Cd2MnICl5 (Cm)
functional: r2SCAN+rVV10
average distance from I to its 3 nearest neighbors: 2.888 angstrom
average distance from Cl to its 3 nearest neighbors: 2.622 angstrom